DFT results

PET-OMAD-S+D3(BJ) (machine-learned potential) run on ordered W₀.₅Mo₀.₅SSe in #187 finished: incompressibility = 79 GPa
TPSS run on GaAlNSb in #25 finished: theoretical Eg = 0.00 eV